DFT results

SmYNCl3 in C2/m by r2SCAN -> E(VB) − E(VB−1) 0.52 eV
C5H4CuNS in C2/c by r²SCAN+rVV10 -> E(VB) − E(VB−1) 0.06 eV
TeO3 in Pnma by r2SCAN -> E(VB) − E(VB−1) 0.00 eV
trigonal CsAgPdCl₆ in P312, trigonal by r²SCAN+rVV10 -> E(VB) − E(VB−1) 0.00 eV
orthorhombic TiOF₂ in C222₁, orthorhombic by r2SCAN -> E(VB) − E(VB−1) 0.00 eV
cubic Ba₄CeZr₃O₁₂ in Im3̄m, cubic by r2SCAN -> E(VB) − E(VB−1) 0.00 eV
monoclinic PbYAgS₃ in C2/m, monoclinic by r2SCAN -> E(VB) − E(VB−1) 0.21 eV
monoclinic CsUO₃Br in P2₁/m, monoclinic by r²SCAN+rVV10 -> E(VB) − E(VB−1) 0.18 eV
monoclinic Ba₄Bi₂O in P2₁/m, monoclinic by r²SCAN+rVV10 -> E(VB) − E(VB−1) 0.00 eV
rhombohedral C60 polymer (C) in R3̄m, rhombohedral by r²SCAN+rVV10 -> E(VB) − E(VB−1) 0.00 eV
monoclinic YSbO₂S in P2₁/m, monoclinic by r2SCAN -> E(VB) − E(VB−1) 0.62 eV
CuGeON in Pmc21 by r2SCAN -> E(VB) − E(VB−1) 0.85 eV
rhombohedral CsPd₂S₃ in R3̄m, rhombohedral by r²SCAN+rVV10 -> E(VB) − E(VB−1) 0.00 eV
LiErIn2Cl6 in P21/c by r²SCAN+rVV10 -> E(VB) − E(VB−1) 0.00 eV
CsMg4Sb3 in P4/mmm by r²SCAN+rVV10 -> E(VB) − E(VB−1) 0.00 eV
tetragonal Ra₂PtH₄ in I4/mmm, tetragonal by r2SCAN -> E(VB) − E(VB−1) 0.17 eV
monoclinic La₃CuSe₆ in P2₁/m, monoclinic by r²SCAN+rVV10 -> E(VB) − E(VB−1) 0.04 eV
orthorhombic C₅H₉NO₄ in Ibam, orthorhombic by r²SCAN+rVV10 -> E(VB) − E(VB−1) 0.00 eV
hexagonal La₃CuSiSe₇ in P6₃, hexagonal by r²SCAN+rVV10 -> E(VB) − E(VB−1) 0.00 eV
Rb2PtI2Cl4 in I4/mmm by r²SCAN+rVV10 -> E(VB) − E(VB−1) 0.00 eV
monoclinic Na₉LuSi₄S₁₂ in C2, monoclinic by r2SCAN -> E(VB) − E(VB−1) 0.14 eV
K2Na3TlO4 in Pnnm by r2SCAN -> E(VB) − E(VB−1) 0.00 eV
orthorhombic RbMgGaF₆ in Imma, orthorhombic by r2SCAN -> E(VB) − E(VB−1) 0.00 eV
C3H5NO2SZn in P212121 by r²SCAN+rVV10 -> E(VB) − E(VB−1) 0.04 eV
CaYAuSe3 in Cmcm by r2SCAN -> E(VB) − E(VB−1) 0.00 eV
tetragonal PrNdZn₂Sb₂O₂ in P4mm, tetragonal by r2SCAN -> E(VB) − E(VB−1) 0.00 eV
rhombohedral Tl₄Tb₃ErS₈ in R3̄m, rhombohedral by r²SCAN+rVV10 -> E(VB) − E(VB−1) 0.79 eV
monoclinic Tl₃TmBi₂Te₆ in C2/m, monoclinic by r²SCAN+rVV10 -> E(VB) − E(VB−1) 0.76 eV
monoclinic InGa₂Sb₃ in Cc, monoclinic by r²SCAN+rVV10 -> E(VB) − E(VB−1) 0.00 eV
CuPt-ordered In₂AsP by r²SCAN+rVV10 -> E(VB) − E(VB−1) 0.00 eV
ZrO2 in P4/nbm by r2SCAN -> E(VB) − E(VB−1) 0.00 eV
monoclinic RbKHgCl₄ in P2₁/m, monoclinic by r²SCAN+rVV10 -> E(VB) − E(VB−1) 0.00 eV